Computed values

ordered Ga$_{0.875}$Al$_{0.125}$As in F$\bar{4}$3m, no. 216, Ti interstitial, atomically ordered alloy / HSE06 hybrid DFT (remark: a lower state may be missing; this method missed its lab check on levels) / zero phonon line (electron capture at charge +2) 0.88 eV / relaxation energy (electron capture at charge +2) 0.13 eV / mean phonon energy (electron capture at charge +2) 25 meV / lower bound on the Huang Rhys factor (electron capture at charge +2) 5.1 / classical barrier to nonradiative capture (electron capture at charge +2) 1.09 eV / emission peak if radiative (electron capture at charge +2) 0.75 eV
bare r-TiO$_2$(110) (rutile phase), Ti atom (in Cl3Ti; bonded to 3 Cl, and to 3 O of the surface) of the adsorbed product of the step TiCl4 → TiCl3* + Cl*, at a coverage of 0.87/nm² / HSE06 ΔSCF on r2SCAN+rVV10 geometries (remark: not checked against measurements; the product may have lower forms; less sure for a transition metal in a compound) / core-level Ti 2p3/2 binding-energy shift (relative to Ti bonded to 4 Cl in gaseous TiCl4) -1.17 eV
InGaZnO4, recoiling O atom, layered, Ga/Zn-ordered structure, axes b < a < c, bonded to 2 Ga and 2 Zn, 182-atom cell at 0 K, kicked along [0.54 1 0.46], 52° from pointing at a bonded neighbour, on a line that passes 1.1 Å from the In atom 4.6 Å ahead, one trajectory after a recoil of 14.3 eV / r2SCAN molecular dynamics (remark: may be off, as a trajectory didn't conserve energy well) / distance of the struck atom from its site (at 312.66 fs) 3.96 Å
Ni(CH3CH(CH3)NC(CH3)NC(CH3)CH3)(iPr-amd) adsorbed on Al-terminated Ni2Al3(10-11), iPr-amd: N,N'-diisopropylacetamidinate / rev-vdW-DF2 (remark: some starts fell apart, so it may be short-lived) / shortest bond from adsorbate Ni to surface Al 2.38 Å / shortest bond from adsorbate C to surface Al 2.10 Å / shortest bond from adsorbate N to surface Al 1.95 Å / longest C-C bond length within the adsorbate 1.54 Å / longest C-N bond length within the adsorbate 1.55 Å / longest Ni-N bond length within the adsorbate 2.05 Å
reaction Ni(acac)2* → Ni(CH3C(O)CHC(CH2)O)(acac)* + H* on Ni/Si-terminated NiSi(111) precovered with 2.6 H per nm², 1.54 nm² cell, acac: acetylacetonate / optB88-vdW//rev-vdW-DF2 (remark: the same calculation in rev-vdW-DF2 missed its lab check on clean surfaces' barriers) / activation barrier from the adsorbed reactant 1.37 eV
free-standing HfO$_2$ slab (parent phase: polar orthorhombic Pca21, orientation: (001), cation layers: 6), polar axis c, 1×2 cell, with 2 × (OH⁻ added on the positive face and H⁺ added on the negative face), doped with 2 N for O and 1 O vacancy per 52 Å² cell, dopants in the outermost cation layer at the polarization's positive face / PBEsol on r2SCAN+rVV10 geometries (remark: the same calculation in r2SCAN+rVV10 missed its lab check; includes a lasting rearrangement of the host; the doped film is only metastable with the dopants in the middle; includes a rearrangement of a face with the dopants in the middle) / segregation energy from the film's middle (negative if favorable) -0.684 eV per N
single interstitial Ni atom in a-ZrSiO$_4$, averaged over the lowest-energy site in each cell / r2SCAN meta-GGA (remark: not checked against measurements; a learned potential made the glass) / transition level above valence band (+2/+1) 2.54 eV / transition level above valence band (+1/0) 3.14 eV
the reaction AlH(CH3)2* → AlH(CH3)* + CH3* on Al/Ni-terminated NiAl(110) precovered with 3.0 (EtCp) per nm², 1.64 nm² cell / harmonic transition-state theory on optB88-vdW//rev-vdW-DF2 (remark: the same calculation in rev-vdW-DF2 missed its lab check on clean surfaces' barriers; the saddle has no imaginary mode on a rigid slab) / log10 of the forward rate constant in s⁻¹ (200 °C) 6.6 / log10 of the forward rate constant in s⁻¹ (300 °C) 7.7 / log10 of the forward rate constant in s⁻¹ (400 °C) 8.4
α-cristobalite SiO2(101) with 4.9 single silanols per nm², reaction O-H* + Co(acac)3 → O-Co(acac)2* + Hacac (first ligand exchange), 1.63 nm² cell / RPBE//r2SCAN+rVV10 (remark: r2SCAN+rVV10 missed its lab check on barriers; the saddle may be that of another motion) / overall barrier (largest rise from any state to a later one, desorption included) 1.64 eV
Ta at the grain boundary of a Σ5 (001) twist bicrystal of fcc Ir, solute in place of Ir, solute density per area 2.71 nm⁻² / PBEsol + Landauer transport (remark: the same calculation in r2SCAN missed its lab check on pure metals' clean boundaries; may not be converged) / specific resistance added to the clean boundary's 0.148 fΩ m² / specific resistance 0.749 fΩ m² / mean electron reflection probability 60.4 % / Landauer conductance per area 0.8071 ×10¹⁵ S/m²
interstitially incorporated C close to where the SiO$_2$ film meets the 4H-SiC(1$\bar{1}$00) substrate, in amorphous SiO$_2$, 5.1 Å from interface 2, coordinated by 1 O and 1 Si in charge state +2 and by 1 O and 2 Si in charge state -2 / HSE06 hybrid DFT (remark: one site in one model; a metastable level; includes a wider rearrangement of the stack; this method missed its lab check) / transition level above valence band of 4H-SiC (+1/0) 1.09 eV / transition level below conduction band of 4H-SiC (+1/0) 2.05 eV / transition level above valence band of amorphous SiO2 (+1/0) 3.45 eV / transition level below conduction band of amorphous SiO2 (+1/0) 4.02 eV
amorphous indium zinc oxide with an atomic In:Zn ratio of 5:1, Zn atom (bonded to 5 O; to 4 O without the defect; 2.69 Å from the defect) at an O vacancy with one H 2.8 Å away (charge -1; as H on metal; the missing O was bonded to 2 In and 1 Zn; the metals nearest to the vacant site are In at 1.8 Å, Zn at 1.9 Å, In at 2.5 Å, Zn at 2.7 Å and In at 3.6 Å) / r2SCAN meta-GGA (remark: not checked against measurements; a learned potential made the glass; it may ionize in a larger cell; metals trap two of the electrons, and in HSE06 such forms are almost never as stable as charge +1; without the cell's charged background, about 0.2 eV higher per unit of positive charge; with the core hole its sign may differ) / initial-state Zn 1s binding-energy shift (relative to its element's mean in the defect-free film) 0.02 eV / initial-state Zn 1s binding-energy shift (relative to the same atom without the defect) 0.13 eV
non-crystalline In–Ga–Zn oxide with [In]:[Ga]:[Zn] = 5:1:6, Zn atom (bonded to 4 O; 2.74 Å from the defect) at interstitial H (charge -1; as H on metal; nearest metals In at 1.9 Å, In at 2.1 Å, Zn at 2.7 Å, Zn at 2.9 Å and In at 3.1 Å) / r2SCAN meta-GGA (remark: not checked against measurements; a learned potential made the glass; usually not the lowest form at this charge; without the cell's charged background, about 0.2 eV higher per unit of positive charge; with the core hole its sign may differ) / initial-state Zn 1s binding-energy shift (relative to its element's mean in the defect-free film) 0.07 eV / initial-state Zn 1s binding-energy shift (relative to the same atom without the defect) 0.16 eV
galena (PbS), Y dopant on a Pb site / r2SCAN+rVV10 with HSE06 band edges (remark: a further charge may be stable; this method missed its lab check) / highest stable charge 1 e / lowest stable charge 0.00 e
hydroxylated α-Al2O3(0001), with 5.1 terminal OH and 5.1 bridging OH per nm², N atom (in C2H8N, which has no bond to the surface; bonded to 2 H and 2 C; donating 2 H bonds to O) of reacted HNMe2 (turned into C2H8N (with H from the slab, with no bond to the surface)), coverage 0.73 per nm² / r2SCAN+rVV10 (remark: other products may be lower) / shortest bond length N-H 1.05 Å / longest bond length N-H 1.06 Å / bond length N-C 1.48 Å / shortest hydrogen-bond length from H to its acceptor (donated to O) 1.61 Å / height above the adsorbate-free surface's top heavy atom 1.2 Å
non-crystalline In–Ga–Zn oxide with [In]:[Ga]:[Zn] = 2:1:3, nearest metal to an H on metal at interstitial H (charge -1) / LAK on r2SCAN geometries (remark: such values missed their lab check; a learned potential made the glass; some sites aren't minima in HSE06; some sites include a lasting rearrangement of the glass; most sites probably have a lower form) / size of the quadrupole coupling C_Q of ⁶⁷Zn (mean over 17 sites where that is Zn) 19.5 MHz / size of the quadrupole coupling C_Q of ⁶⁷Zn (lowest of 17 sites where that is Zn) 8.4 MHz / size of the quadrupole coupling C_Q of ⁶⁷Zn (highest of 17 sites where that is Zn) 38.9 MHz / scatter (1σ) of the size of the quadrupole coupling C_Q of ⁶⁷Zn (over 17 sites where that is Zn) 7.1 MHz